Crystal, Symmetry, Case, Functional, Result
potassium gallium bromide KGaBr₃, R3c, -, GGA-PBE, density of states within about 0.2 eV of the Fermi energy 0.205 states/eV per atom
cubic antiperovskite Ca₃SbN, -, "+2% [110] uniaxial strain, lateral dimensions fixed", HSE06@PBE, calculated bandgap energy 1.32 eV
Cu-Zr compound CuZr, Cm, "biaxial ε_∥ = +1.2%, (100) plane", MACE-MPA-0 (machine-learned potential), average volume per atom 17.9 Å^3/atom
Lu-Sc-Tl compound Lu₂ScTl₉, P-3m1, -, MS2, density of states within about 0.4 eV of the Fermi energy 0.491 states/eV per atom